According to DFT (r2SCAN), Mn₂FeRh₃ [P4/mmm] (remark: metallic, and in good metals electrons carry most of the heat) has a bulk over shear modulus of 2.10, a longitudinal sound speed of 5.74 km/s, a transverse sound speed of 3.10 km/s, a mean sound speed of 3.46 km/s, a Debye temperature of 429 K and a minimum lattice thermal conductivity of 1.2 W/(m K).

At the DFT (r2SCAN) level, Sr₃Rh₄Si₄ [I-43m] (remark: metallic, and in good metals electrons carry most of the heat) shows a bulk over shear modulus of 2.15, a longitudinal sound speed of 5.44 km/s, a transverse sound speed of 2.91 km/s, a mean sound speed of 3.25 km/s, a Debye temperature of 359 K and a minimum lattice thermal conductivity of 0.86 W/(m K).

According to DFT (r2SCAN), TiNi₂In₅ [I4/mmm] (remark: metallic, and in good metals electrons carry most of the heat) has a bulk over shear modulus of 2.13, a longitudinal sound speed of 4.26 km/s, a transverse sound speed of 2.29 km/s, a mean sound speed of 2.56 km/s, a Debye temperature of 290 K and a minimum lattice thermal conductivity of 0.71 W/(m K).

At the DFT (r2SCAN) level, RhPdGaAl [P4mm] (remark: metallic, and in good metals electrons carry most of the heat) shows a bulk over shear modulus of 3.09, a longitudinal sound speed of 5.39 km/s, a transverse sound speed of 2.56 km/s, a mean sound speed of 2.88 km/s, a Debye temperature of 357 K and a minimum lattice thermal conductivity of 1.0 W/(m K).

According to DFT (r2SCAN), Pr(SO4)(OH) [P21/c] has a bulk over shear modulus of 2.42, a longitudinal sound speed of 5.44 km/s, a transverse sound speed of 2.81 km/s, a mean sound speed of 3.15 km/s, a Debye temperature of 412 K and a minimum lattice thermal conductivity of 1.2 W/(m K).

At the DFT (r2SCAN) level, Sr₃CaPtO₆ [R-3c] shows a bulk over shear modulus of 1.79, a longitudinal sound speed of 5.60 km/s, a transverse sound speed of 3.17 km/s, a mean sound speed of 3.52 km/s, a Debye temperature of 432 K and a minimum lattice thermal conductivity of 1.1 W/(m K).

At the DFT (r2SCAN) level, Ta₅Ru₆Cu [Immm] (remark: metallic, and in good metals electrons carry most of the heat) shows a bulk over shear modulus of 3.12, a longitudinal sound speed of 5.14 km/s, a transverse sound speed of 2.44 km/s, a mean sound speed of 2.74 km/s, a Debye temperature of 329 K and a minimum lattice thermal conductivity of 0.91 W/(m K).

At the r2SCAN+rVV10 level, SrSe₂ [I4/mcm] shows a bulk over shear modulus of 1.67, a longitudinal sound speed of 4.14 km/s, a transverse sound speed of 2.39 km/s, a mean sound speed of 2.65 km/s, a Debye temperature of 262 K and a minimum lattice thermal conductivity of 0.55 W/(m K).